Calculated properties

## OSc2Sn2Ti2 (I4/mmm)
r2SCAN+D3(BJ)-ATM results
N(E) within ~0.4 eV of E_F: 0.827 states/eV per atom